At the r2SCAN+D3(BJ) level, CsK3H4 (space group I4/mmm) (remark: without LO-TO splitting) shows a maximum zone-center phonon frequency (no LO-TO splitting) of 723 1/cm.